Computed values

Task: estimate the MS-PBEl result for Cd4Au4In3Sn [P-43m] (remark: doubtful).
Answer: excess enthalpy over a mechanical mixture of F-43m CdAuSn and F-43m CdAuIn -3.250 meV atom⁻¹